Simulation summary

Calculations on KHIBr (P6<sub>3</sub>mc) with DFT (LDA) (remark: doubtful: it includes the strain energy of another functional's geometry) yield an energy of mixing from KHBr2 and KHI2 in the P63/mmc structure of 3.800 meV/atom.